{"compound": "YAgO2", "space_group": "No. 194", "method": "DFT-r2SCAN", "calculated bandgap [eV]": 1.63}
{"compound": "Zr2S3Se", "space_group": "No. 6", "method": "DD-PBE0", "calculated bandgap [eV]": 1.32}
{"compound": "GaLaSi", "space_group": "No. 47", "method": "DFT-r2SCAN", "calculated bandgap [eV]": 0.00}
{"compound": "Cd3Mg2S5", "space_group": "No. 166", "system": "+1% biaxial strain in the (10-10) plane", "method": "SCAN0", "calculated bandgap [eV]": 2.95}
{"compound": "CuNi", "space_group": "No. 141", "method": "DFT-HSE06", "calculated bandgap [eV]": 0.00}
{"compound": "Ni2LaCaAs2", "space_group": "No. 164", "method": "DFT-HSE06", "calculated bandgap [eV]": 0.00}
{"compound": "AlIn2ScN4", "space_group": "No. 166", "system": "+3.6% biaxial strain in the (0001) plane", "method": "DFT-HSE06", "calculated bandgap [eV]": 2.45}
{"compound": "Ga3Al2N3As2", "space_group": "R3m", "method": "HISS", "calculated bandgap [eV]": 0.00}